Computed values

Ir(acac)(CO)₂* → Ir(acac)(CO)* + CO* on Ir(111)/NH (5.6 NH per nm²), 1.61 nm² cell, acac: acetylacetonate by rev-vdW-DF2 (remark: the layer has a lower arrangement that the search missed; the search may have missed a lower arrangement of the layer) -> length of the breaking Ir-C bond in the transition state 2.86 Å, magnitude of the imaginary vibrational wavenumber at the saddle point, slab kept rigid 59 1/cm, net atomic Bader charges summed over the adsorbate in the transition state -0.47 e, ΔZPE‡ (forward) -0.02 eV